DFT results

tetragonal ordered GaSb0.5P0.5 [I-42d] by HSE06 hybrid DFT → HSE06 Raman shift of the most intense line above 50 cm⁻¹ 196 1/cm, HSE06 Raman efficiency of the most intense line above 50 cm⁻¹ 2936.9 10⁻⁹ per cm and steradian, sum of HSE06 scattering efficiencies of all Raman peaks above 50 cm⁻¹ excluding longitudinal optical phonons 8374.2 10⁻⁹ per cm and steradian, strongest-peak-to-total Raman area ratio A_peak/A_total (HSE06) 35 %, highest zone-centre vibrational wavenumber from HSE06, excluding the LO shift 360 1/cm
monoclinic BeAl2SiN4 [Pc] by HSE06 hybrid DFT → HSE06 Raman shift of the most intense line above 50 cm⁻¹ 619 1/cm, HSE06 Raman efficiency of the most intense line above 50 cm⁻¹ 13.4 10⁻⁹ per cm and steradian, sum of HSE06 scattering efficiencies of all Raman peaks above 50 cm⁻¹ excluding longitudinal optical phonons 124.8 10⁻⁹ per cm and steradian, strongest-peak-to-total Raman area ratio A_peak/A_total (HSE06) 11 %, highest zone-centre vibrational wavenumber from HSE06, excluding the LO shift 919 1/cm